Computed values

Formula, Case, Functional, Remark, "Median lowest-site insertion energy E_ins (5 cells, free-gas reference, negative = bound) [eV]"
compacted SiO2 glass, one He atom, r²SCAN on r²SCAN+rVV10 geometries, not checked against measurements; the glass is a bond-switching model, 0.02